Calculated properties

Calculations on Sc3InB4 [Pmmm] with DFT-r2SCAN yield a states at the Fermi level per eV per atom of its element (Sc 3d) of 0.68, a states at the Fermi level per eV per atom of its element (In 5s) of 0.019, a states at the Fermi level per eV per atom of its element (In 5p) of 0.18 and a states at the Fermi level per eV per atom of its element (B 2p) of 0.13.

With DFT-r2SCAN, we obtain for Mo$_2$CoIr$_5$ [Amm2] a volume of 14.1 Å³/atom.

Calculations on the 193Ir Mössbauer spectrum of Y$_2$Ir$_4$CuGa$_3$ [P$\bar{4}$m2] with DFT-r2SCAN yield a mean isomer shift against Ir metal of 0.53 mm/s.

With r2SCAN shifted to the HSE06 gap, we obtain for AgSO4 [Pnma] a refractive index at long wavelengths of 2.43, an electronic permittivity of 5.89, a refractive index at 589 nm of 4.07, a birefringence at long wavelengths of 0.321, a birefringence at 589 nm of 1.490 and an onset of direct absorption at 1 per μm of 1.81 eV.

Calculations on Zr$_2$Pd$_4$GaAl [P$\bar{3}$m1] with DFT-r2SCAN yield an electrons per atom (filled shells, Zr 4d) of 2.8, a band centre from the Fermi level (filled shells, Zr 4d) of -2.41 eV, an electrons per atom (filled shells, Pd 4d) of 9.2, a band centre from the Fermi level (filled shells, Pd 4d) of -3.78 eV, an electrons per atom (filled shells, Ga 4s) of 1.2 and a band centre from the Fermi level (filled shells, Ga 4s) of -6.84 eV.

Calculations on Ba$_2$GeSi$_3$O$_{10}$ [P2$_1$] with DFT-r2SCAN yield an electron mass (at 28° from [10−1]) of 0.51 m_e, an electron mass (along b) of 0.53 m_e and an electron mass (along [101]) of 0.53 m_e.

With DFT-r2SCAN, we obtain for CoNiPd [C2/m] a magnetisation of 0.97 T and a spin polarisation at Fermi level of -65 %.

With DFT-r2SCAN, we obtain for SrLa$_2$Mg$_9$ [R$\bar{3}$m] an elastic constant (C11) of 54.8 GPa, an elastic constant (C12) of 24.8 GPa, an elastic constant (C13) of 19.7 GPa, an elastic constant (C33) of 68.7 GPa, an elastic constant (C44) of 20.8 GPa and an elastic constant (C14) of 0.1 GPa.

With r2SCAN+rVV10, we obtain for KIn2AcI6 [R3] an electrons per atom (filled shells, K 3p) of 6.0, a band centre from the valence band top (filled shells, K 3p) of -13.74 eV, an electrons per atom (filled shells, In 5s) of 2.0, a band centre from the valence band top (filled shells, In 5s) of -2.77 eV, an electrons per atom (filled shells, In 5p) of 1.0 and an electrons per atom (filled shells, Ac 6d) of 1.7.

With DFT-r2SCAN, we obtain for Y$_2$MnIr$_4$Ge$_3$ [P$\bar{4}$m2] a states at Fermi level with spin-orbit coupling of 0.46 per eV per atom.

Calculations on NpZn$_3$P$_3$ [P6$_3$/mmc] with DFT-r2SCAN yield a volume of 19.6 Å³/atom.

Calculations on LaCeCu$_2$Ge$_2$ [P$\bar{3}$m1] with DFT-r2SCAN yield a mean Bader charge (La) of 1.56 e, a mean Bader charge (Ce) of 1.54 e, a mean Bader charge (Cu) of -0.40 e and a mean Bader charge (Ge) of -1.15 e.

With r2SCAN+rVV10, we obtain for LiGaThCl6 [P-31c] an electrons per atom (filled shells, Cl 3p) of 5.4 and a band centre from the valence band top (filled shells, Cl 3p) of -2.58 eV.

With r2SCAN+U, we obtain for KBaMoF$_6$ [P$\bar{3}$1c] an electron mass (in the ab plane) of 0.69 m_e and an electron mass (along c) of 0.59 m_e.

Calculations on B2 thorium monoantimonide with r2SCAN+rVV10 (remark: metallic, and in good metals electrons carry most of the heat) yield a bulk over shear modulus of 2.03, a longitudinal sound speed of 3.70 km/s, a transverse sound speed of 2.02 km/s, a mean sound speed of 2.25 km/s, a Debye temperature of 219 K and a minimum lattice thermal conductivity of 0.46 W/(m K).

Calculations on Ni$_2$Sb$_3$Te [Pm] with DFT-r2SCAN yield a volume of 21.6 Å³/atom.